First-principles data

At the DFT-HSE06 level, Co$_{2}$NiPt$_{3}$Cu$_{6}$ (C2/m) (remark: doubtful: the run may have ended in a false, metastable or unconverged electronic or spin state) shows a ΔH$_{mix}$ relative to CoPtCu$_{2}$ (R$\bar{3}$m) and NiPtCu$_{2}$ (R$\bar{3}$m) of -14.93 meV/atom.